compound	symmetry	system	theory	remark	net magnetic moment μ [Bohr magnetons per atom]
CoNi$_{2}$Pd$_{3}$	Amm2	-	WC	-	0.7
rutile F$_{2}$Ni	-	-	PBE+U	not the ground state	0.7
crednerite (CuMnO$_{2}$)	-	+1.8% shear strain between [001] and [010]	HSE06	not the ground state	1.0
FeO$_{2}$Zn	P4/mmm	-	PBEsol	-	0.8